First-principles data

- Zn2CuAu2Zr [No. 12]: r²SCAN+SOC DOS within ~0.4 eV of EF 0.489 states/eV per atom